According to HSE06, the point defect V$_\text{Ga}^{0}$ in SnGa$_2$La$_2$ (No. 127) (30-atom cell) has a density of states within about 0.4 eV of the Fermi level of 0.479 states/eV per atom.